Nb₃TiC₂Ge₂ [P3m1, #156]
functional: r2SCAN+SOC
average DOS within approximately ±0.2 eV of the Fermi level: 0.464 states/eV per atom

NiPdAg₄ [Pmmm, #47], fixed PtPdAg₄ cell
functional: HSE
average DOS within approximately ±0.2 eV of the Fermi level: 0.285 states/eV per atom

LaAuZn₂Ge [Imm2, #44]
functional: r²SCAN
average DOS within approximately ±0.2 eV of the Fermi level: 0.332 states/eV per atom
orientationally averaged unscreened plasma frequency: 4.910 eV
directionally averaged resistivity–mean free path product: 15.97 10⁻¹⁶ Ω m²

Ba₂Sr₂Ag [P4/mmm, #123]
functional: AM05
average DOS within approximately ±0.2 eV of the Fermi level: 0.879 states/eV per atom

C15 NbCr₂ [Fd3̄m, #227], -2.4% [110] uniaxial strain
functional: AM05
average DOS within approximately ±0.2 eV of the Fermi level: 1.149 states/eV per atom

ordered Ti₀.₂₅Zr₀.₇₅ [P4/mmm, #123], fixed TiTa₃ cell
functional: vdW-DF3-opt1
average DOS within approximately ±0.2 eV of the Fermi level: 1.230 states/eV per atom
average v_F: 4.047 10⁵ m/s

AlBNAs [Pmm2, #25]
functional: MS-B86bl
average DOS within approximately ±0.2 eV of the Fermi level: 0.191 states/eV per atom
average v_F: 8.430 10⁵ m/s

Pt₃Cd [Pm3̄m, #221]
functional: OFR2
average DOS within approximately ±0.2 eV of the Fermi level: 0.971 states/eV per atom

Ag₂ScPd₂ [C2/m, #12]
functional: GGA-PBEsol
average DOS within approximately ±0.2 eV of the Fermi level: 0.509 states/eV per atom
G_Hill: 43.93 GPa
VRH Young's modulus: 119.2 GPa
orientationally averaged unscreened plasma frequency: 4.792 eV
directionally averaged resistivity–mean free path product: 11.98 10⁻¹⁶ Ω m²
ν_VRH: 0.356

Sr2AgCd [Amm2], on the lattice of Sr2AgZn
functional: r²SCAN
average DOS within approximately ±0.2 eV of the Fermi level: 0.660 states/eV per atom
average v_F: 4.402 10⁵ m/s

YC [R-3m], on the lattice of YB
functional: HSE03
average DOS within approximately ±0.2 eV of the Fermi level: 0.461 states/eV per atom
average v_F: 4.701 10⁵ m/s

Au₅AgAl [P4/mmm, #123]
functional: TM
remark: doubtful
average DOS within approximately ±0.2 eV of the Fermi level: 0.327 states/eV per atom

RuRh₄Al₅ [P4/m, #83]
functional: HSE
average DOS within approximately ±0.2 eV of the Fermi level: 0.123 states/eV per atom

NiAgZn₅ [P4/mmm, #123]
functional: r²SCAN
average DOS within approximately ±0.2 eV of the Fermi level: 0.351 states/eV per atom

CaMgZn [I4mm], on the lattice of CaMgCu
functional: SCAN
average DOS within approximately ±0.2 eV of the Fermi level: 0.475 states/eV per atom
average v_F: 6.646 10⁵ m/s

Zr₃S₃Se₂Te [Cm, #8], -1.5% isotropic strain within the (001) plane
functional: OFR2
average DOS within approximately ±0.2 eV of the Fermi level: 0.112 states/eV per atom

TiIrRhCu [F-43m]
functional: r²SCAN
average DOS within approximately ±0.2 eV of the Fermi level: 0.966 states/eV per atom
average v_F: 2.861 10⁵ m/s

TiAg [Pmma, #51]
functional: r2SCAN+rVV10
average DOS within approximately ±0.2 eV of the Fermi level: 0.734 states/eV per atom
average v_F: 3.900 10⁵ m/s
spin polarization P close to the Fermi level: -1.37 %
maximum local spin moment: 1.124 μ_B

Heusler HfNi₂Ga
functional: GGA-PBEsol
average DOS within approximately ±0.2 eV of the Fermi level: 0.696 states/eV per atom
average v_F: 3.612 10⁵ m/s

ordered Zr₀.₅Hf₀.₅V₂ [F4̄3m, #216]
functional: optB88-vdW
average DOS within approximately ±0.2 eV of the Fermi level: 2.006 states/eV per atom

BaRh2Sn [R-3m], -0.75% uniaxial strain along [0001]
functional: HSE12s
average DOS within approximately ±0.2 eV of the Fermi level: 0.332 states/eV per atom
average v_F: 6.629 10⁵ m/s
energy difference ΔE with respect to the unstrained lattice: 0.232 meV/atom
σ (uniaxial, tension positive): -0.581 GPa

VGa [Cmcm]
functional: LDA
average DOS within approximately ±0.2 eV of the Fermi level: 0.586 states/eV per atom
average v_F: 2.915 10⁵ m/s

La₂Rh₃Ge [R3̄m, #166], -4.5% isotropic strain within the (0001) plane
functional: HSE
average DOS within approximately ±0.2 eV of the Fermi level: 0.433 states/eV per atom
energy difference ΔE with respect to the unstrained lattice: 51.59 meV/atom
average in-plane stress (tensile positive): -10.76 GPa

Zr5Ru3 [P4/mmm]
functional: HSE
average DOS within approximately ±0.2 eV of the Fermi level: 0.512 states/eV per atom

ordered Zr₀.₂₅Ti₀.₇₅Si [Cm, #8], -1% [100] uniaxial strain
functional: HSE
average DOS within approximately ±0.2 eV of the Fermi level: 0.243 states/eV per atom
energy difference ΔE with respect to the unstrained lattice: 0.934 meV/atom
σ (uniaxial, tension positive): -1.797 GPa

W₃VSi₄ [Pmmm, #47]
functional: LDA
average DOS within approximately ±0.2 eV of the Fermi level: 0.609 states/eV per atom

Y₃Ru₂Au [P4/mmm, #123], +3% strain along the [100] axis, no transverse cell relaxation
functional: r2SCAN+rVV10
average DOS within approximately ±0.2 eV of the Fermi level: 0.521 states/eV per atom
energy difference ΔE with respect to the unstrained lattice: 10.43 meV/atom
σ (uniaxial, tension positive): 5.304 GPa

Pt₃Si [Pm3̄m, #221]
functional: vdW-DF-C09
average DOS within approximately ±0.2 eV of the Fermi level: 0.363 states/eV per atom
average v_F: 3.226 10⁵ m/s

VGa₃ [I4/mmm, #139]
functional: LDA
average DOS within approximately ±0.2 eV of the Fermi level: 0.266 states/eV per atom
average v_F: 2.224 10⁵ m/s

MgMo₂Si₂ [P4/mbm, #127]
functional: HSE
average DOS within approximately ±0.2 eV of the Fermi level: 0.059 states/eV per atom

ordered InAs₀.₂₅P₀.₇₅ [Pm3̄m, #221], -2% [110] uniaxial strain
functional: r²SCAN
average DOS within approximately ±0.2 eV of the Fermi level: 0.540 states/eV per atom
energy difference ΔE with respect to the unstrained lattice: 2.596 meV/atom
σ (uniaxial, tension positive): -2.000 GPa

Pd₃TeS₂Se₃ [P3m1, #156]
functional: LDA (VWN)
average DOS within approximately ±0.2 eV of the Fermi level: 0.461 states/eV per atom